First-principles data

Compound	Case	Theory	Remark	Median log10 gas permeability over 5 cells (mol·m⁻¹·s⁻¹·Pa⁻¹, dilute limit, 25 °C)
reduced-density amorphous SiO₂	one Xe atom	transition-state theory on PBE0-D3(BJ) on r2SCAN+rVV10 geometries	not checked against measurements; the glass is a bond-switching model; may hold only below about 10^4 Pa; uncertain by an order of magnitude or more; a real film may be far more permeable; in some cells the top is approximate, as no saddle converged	-20.8